DFT results

[DFT-PBEsol] AgSnYb (space group P-6m2): energy to lift an f electron into the empty bands, in the Hubbard-I limit = 0.5 eV
[DFT-PBEsol] europium carbodiimide (space group Pnma): energy to lift an f electron into the empty bands, in the Hubbard-I limit = 2.2 eV
[DFT-PBEsol] M-fergusonite samarium tantalate: energy to lift an f electron into the empty bands, in the Hubbard-I limit = 7.2 eV
[DFT-PBEsol] Nd2O9Ti3 (space group C2/m): energy to lift an f electron into the empty bands, in the Hubbard-I limit = 6.6 eV